## L12 NbRu3, Sc substituting for Nb, 1 in every 8 substituted
OFR2 results
near-Fermi-level density of states (DOS, window half-width ≈ 0.4 eV): 1.168 states/eV per atom

## triclinic Sr3Zn8Ga3 (P-1, #2), neutral Zn vacancy defect (9-fold site), cell size N_atoms = 28
DFT-PBEsol results
near-Fermi-level density of states (DOS, window half-width ≈ 0.4 eV): 0.416 states/eV per atom

## monoclinic In5Ga2Sn4 (C2/m, #12), neutral Ga vacancy defect, cell size N_atoms = 33
HISS results
near-Fermi-level density of states (DOS, window half-width ≈ 0.4 eV): 0.403 states/eV per atom

## cubic IrCuAl2 (Fm-3m, #225), neutral Al vacancy defect, cell size N_atoms = 32
DFT-HSE06 results
near-Fermi-level density of states (DOS, window half-width ≈ 0.4 eV): 0.297 states/eV per atom

## tetragonal TaW6Al (P4/mmm, #123)
vdW-DF2 results
near-Fermi-level density of states (DOS, window half-width ≈ 0.4 eV): 0.712 states/eV per atom

## monoclinic Mg2Hf2Pt3 (Cm, #8)
DFT-PBEsol results
remark: doubtful: it relaxed to a cell whose proportions differ from the given one's by over 8%
near-Fermi-level density of states (DOS, window half-width ≈ 0.4 eV): 0.389 states/eV per atom

## tetragonal Mn3Co (I4/mmm, #139)
DFT-r2SCAN results
near-Fermi-level density of states (DOS, window half-width ≈ 0.4 eV): 1.273 states/eV per atom
electron spin polarization in an energy window around EF: -4.58 %
maximum local spin moment: 3.050 μ_B

## monoclinic MgAuAg3 (C2/c, #15), Al substituting for Mg, 1 in every 6 substituted
DFT-PBEsol results
near-Fermi-level density of states (DOS, window half-width ≈ 0.4 eV): 0.278 states/eV per atom

## Ti3VWC5 (R3m), B substituting for C (site 4 of 5), 1 in 20
DFT-HSE06 results
near-Fermi-level density of states (DOS, window half-width ≈ 0.4 eV): 0.218 states/eV per atom

## tetragonal Pt5TlAs (P4/mmm, #123), neutral Tl vacancy defect, cell size N_atoms = 28
LAK results
near-Fermi-level density of states (DOS, window half-width ≈ 0.4 eV): 0.454 states/eV per atom

## Cu3Au-type CrPt3, Ge substituting for Cr, 1 in every 8 substituted
DFT-HSE06 results
remark: doubtful: the cells may be in different spin or electronic states, so their differences needn't come from the stated change
near-Fermi-level density of states (DOS, window half-width ≈ 0.4 eV): 0.766 states/eV per atom
electron spin polarization in an energy window around EF: 32.41 %
total magnetic moment per cell: 23.63 μ_B

## ζ-Ti4N3, O substituting for N (site 2 of 2), 1 in every 12 substituted
DFT-HSE06 results
remark: doubtful: the average over energy may be far from the value at the Fermi level itself, and can even change the other way
near-Fermi-level density of states (DOS, window half-width ≈ 0.4 eV): 0.331 states/eV per atom